Simulation summary

A thin (100)-oriented layer of silver nickel oxide (~10 Å thick, indexed on the ordered crystal's axes, outermost O replaced by Se) was studied in HSE (remark: doubtful), where its work function equals 4.98 eV.
Within r²SCAN, the (100) surface of LuFe2Si2 (space group I4/mmm) (3.9 Å film) (remark: doubtful) is found to have a work function of 4.44 eV.
In2HfSiO7 (space group Cm, No. 8) was studied in DFT-LDA (remark: doubtful: it includes the strain energy of another functional's geometry), where its energy of mixing from In2Hf2O7 and In2Si2O7 in the C2/m structure equals 1.197 meV/atom.
A thin (001)-oriented layer of TiMoAl4 (film thickness ca. 12 Å, Miller indices {001} referred to the underlying tetragonal lattice) was studied in r²SCAN, where its net moment equals 0.03 μB/atom.